DFT results

cubic CsCuTeS3(100) (P213, no. 198) | r2SCAN+rVV10 | surface energy 0.35 J/m²
rhombohedral W2NiP4(01-18) (R-3m, no. 166), NSP calculation | DFT-r2SCAN | surface energy 1.57 J/m²
monoclinic LiSrBiMoO6(011) (P21, no. 4) | DFT-r2SCAN | surface energy 0.54 J/m²
KBa3SbTe2 (Cc), (11-1) surface | r2SCAN+rVV10 (remark: may be polar) | surface energy 0.59 J/m²
rhombohedral ScTa2N2(01-15) (R-3m, no. 166) | DFT-r2SCAN | surface energy 1.98 J/m²
Nd2Mn2O7 (Fd-3m), (211) surface | DFT-r2SCAN | surface energy 1.50 J/m²
Ba3SrC6 (Pm), (211) surface | r2SCAN+rVV10 | surface energy 0.77 J/m²
cubic Fe3PtB(100) (Pm-3m, no. 221) | DFT-r2SCAN | surface energy 1.24 J/m²
Ni5B3 (I4/mcm), (103) surface, no spin | DFT-r2SCAN | surface energy 2.29 J/m²
orthorhombic lanthanum cuprate(100) | r2SCAN+U+rVV10 | surface energy 1.23 J/m²
gamma-copper(I) bromide(331) | r2SCAN+rVV10 (remark: may be polar) | surface energy 0.25 J/m²
rhombohedral LiZnCl3(2-1-13) (R-3, no. 148) | DFT-r2SCAN | surface energy 0.12 J/m²
monoclinic Sc4TaC4(151) (C2/m, no. 12) | DFT-r2SCAN | surface energy 1.40 J/m²
monoclinic Hg3Zn7Si10As20(001) (C2, no. 5) | DFT-r2SCAN | surface energy 0.88 J/m²
tetragonal Fe13Ir3(110) (P4/mmm, no. 123) | DFT-r2SCAN | surface energy 2.54 J/m²
GaSeI (R3m), (01-18) surface | r2SCAN+D4 (remark: may be polar) | surface energy 0.36 J/m²